Simulation summary

Formula; Space group; System; Theory; Remark; Result
Fe₃HoGe₂; P6₃/mmc, No. 194; -; DFT (r2SCAN); "4f moments left out; the magnetic order is undecided"; net moment 0.00 μB per atom
n = 2 Ruddlesden–Popper Ti₂Sr₃O₇; -; carriers: electrons; hybrid DFT (HSE06); -; "electron mass in HSE06, in the lightest direction 0.42 mₑ; assured density-of-states mass of the electrons in HSE06 1.41 mₑ; complexity factor of the electrons in HSE06 3.4; assured complexity factor of the electrons in HSE06 3.4; least vertical distance from the electrons' band to the next, near its edge, in HSE06 0.07 eV; least vertical distance from the electrons' band to the next, near its edge, in HSE06, up to 5 eV 0.07 eV"
Pd₃NbTa₂ (100); Pmma, No. 51; -; RPA, on RPBE's structures; -; adsorption energy of CO in the RPA -1.76 eV
ZnAg₂SiSeS₃ (110); Cm, No. 8; -; HSE06, as a correction to r²SCAN+rVV10; "from the mean of two faces 0.6 eV apart; about 0.7 eV more on a face of like energy"; "ionisation energy by HSE06 6.09 eV; electron affinity by HSE06 4.04 eV"